DFT results

Calculations on ordered ZnS₀.₂Te₀.₈ (I-4) with evGW0@r2SCAN yield a calculated smallest direct gap of 2.580 eV and a median optical transition energy of 5.795 eV.

Calculations on LaZrAs₂ (R-3m) with SevenNet-l3i5 (machine-learned potential) yield a softest optical mode frequency at q = 0 (negative if unstable) of 89.41 cm^-1.

Calculations on TlHgF₃ (Pm-3m) with MS1 yield an atomic volume of 19.1 A^3/atom.

Calculations on Ti₆MoCu (Pmmm) with DFT-PBEsol (remark: doubtful: it relaxed to a cell whose proportions differ from the given one's by over 8%) yield an atomic volume of 15.6 A^3/atom.

With PET-OMat-S (machine-learned potential), we obtain for ScAgNiGa (P-3m1) an atomic volume of 16.8 A^3/atom.

Calculations on Ga8P4As3Sb (P3m1) (+1% uniaxial strain along [11-20]) with DFT-r2SCAN yield an E_strain of 0.757 meV/atom and a σ_uniaxial (tensile > 0) of 1.151 GPa.

With rSCAN, we obtain for FeAu (Pm-3m) (remark: not the ground state; doubtful) a mean Fermi velocity ⟨v_F⟩ of 2.701 10⁵ m/s.

Calculations on Ba₃Bi₂C₇ (I4/mmm) with MACE-MPA-0 (machine-learned potential) yield a softest optical mode frequency at q = 0 (negative if unstable) of -334.9 cm^-1.